| compound | symmetry | system | theory | remark | excess energy with respect to bulk at 0 K [eV atom⁻¹] | energy relative to bulk, normalised to the nominal surface area (T = 0 K) [J/m^2] |
|---|---|---|---|---|---|---|
| Cu | Fm-3m, no. 225 | free-standing [100] nanowire (d = 1.35 nm), 45-atom repeat unit | PBEsol on rescaled r²SCAN geometries | not checked against measurements | 0.410 | 1.96 |